Calculated properties

| crystal | symmetry | system | functional | volume [Å³/atom] |
|---|---|---|---|---|
| tetragonal AgCuTa | P4/nmm, No. 129 | -0.5% uniaxial strain along [100] | optB88-vdW | 16.1 |
| tetragonal Cu3Mo2 | P4/nmm, No. 129 | - | PET-OMat-S (machine-learned potential) | 13.4 |